First-principles data

When the CrHfO6Sb(10-3) surface (P2_1/c) is calculated with r2SCAN+U, the VBM depth below vacuum is 6.04 eV.
We ran PBEsol on HfN2Sc (P4/mmm) and found that its electrical resistivity due to phonon scattering at 300 K along the least resistive direction, with spin-orbit interaction is 8.90 μΩ cm, its electrical resistivity anisotropy ratio (max/min) including spin-orbit coupling is 1.07, its phonon-limited resistivity at 77 K from the Ziman formula, including spin-orbit coupling is 0.67 μΩ cm, its phonon-limited TCR at 300 K with SOC is 0.479 % per K, its Drude electron collision time at 300 K with spin-orbit effects included is 11.2 fs and its unscreened plasma energy ħω_p (PBEsol, spin-orbit interaction included) is 6.84 eV.
When 1T-Se2Ta is calculated with r2SCAN, the width of the hyperbolic energy window is 0.43 eV, the chroma is 24, the perceptual lightness L* is 68, the a* is 7, the b* value is 23 and the minimum ħω_p over polarizations is 2.84 eV.
We ran PBEsol, with the gap widened to HSE06's on AlCuTe2 (I-42d) and found that its electronic part of the relative permittivity after widening the bandgap to that of HSE06 is 8.2 and its static dielectric constant ε0 with a scissor correction to the HSE06 gap is 9.5.